With RPBE, we obtain for Fe7CoAlSn (R3m) (compare: mixture) a volume in RPBE of 12.85 Å³ per atom, a formation energy in RPBE of -0.057 eV per atom and a largest moment on an atom in RPBE of 2.64 μB.

Calculations on Cr3SiP2 (Pnma) (compare: mixture) with RPBE yield a volume in RPBE of 12.60 Å³ per atom, a formation energy in RPBE of -0.371 eV per atom and a largest moment on an atom in RPBE of 0.77 μB.

With RPBE, we obtain for Dy2ScGe2 (P4/mbm) (compare: mixture) (remark: 4f levels left out) a volume in RPBE of 23.60 Å³ per atom and a formation energy in RPBE of -0.799 eV per atom.

Calculations on Ba3FeTiN4 (C2/c) (compare: mixture) with RPBE yield a volume in RPBE of 20.70 Å³ per atom, a formation energy in RPBE of -0.756 eV per atom and a largest moment on an atom in RPBE of 2.04 μB.

With RPBE, we obtain for Li2Ca9Ni2Pd5N4 (Pmm2) (compare: mixture) a volume in RPBE of 19.38 Å³ per atom, a formation energy in RPBE of -0.557 eV per atom and a largest moment on an atom in RPBE of 0.57 μB.

Calculations on Ag3GaI4 (Cm) (compare: mixture) with RPBE yield a volume in RPBE of 48.50 Å³ per atom and a formation energy in RPBE of -0.311 eV per atom.

Calculations on Ba3CS (P-1) (compare: mixture) with RPBE yield a volume in RPBE of 42.08 Å³ per atom, a formation energy in RPBE of -0.808 eV per atom and a largest moment on an atom in RPBE of 0.09 μB.

With RPBE, we obtain for Fr2NaInCl6 (Fm-3m) (compare: mixture) a volume in RPBE of 34.91 Å³ per atom and a formation energy in RPBE of -1.607 eV per atom.

Calculations on Mn2HgCd (I4/mmm) (compare: mixture) with RPBE yield a volume in RPBE of 18.68 Å³ per atom, a formation energy in RPBE of 0.292 eV per atom and a largest moment on an atom in RPBE of 3.96 μB.

Calculations on Hf2Ti2Pd (I4/mmm) (compare: mixture) with RPBE yield a volume in RPBE of 19.20 Å³ per atom, a formation energy in RPBE of -0.247 eV per atom and a largest moment on an atom in RPBE of 0.68 μB.